DFT results

Au / PET-MAD-S 1.6 (machine-learned potential) / bulk modulus: 118 GPa; vs measured: bulk modulus 171 GPa